First-principles data

Cr2Ru2Fe2InGa (space group P-4m2), 1 + 1 superlattice
functional: DFT-PBEsol
heat of formation: 0.09 eV atom⁻¹